DFT results

TaS2H (space group R3m), sheet, 4 layers by MACE-MPA-0+D3(BJ) (machine-learned potential) => cleavage energy Ecl 0.52 J/m2
ordered PtS0.5Se1.5 (space group No. 6), nanosheet, number of layers: 2 by r2SCAN+D3(BJ) => cleavage energy Ecl 0.46 J/m2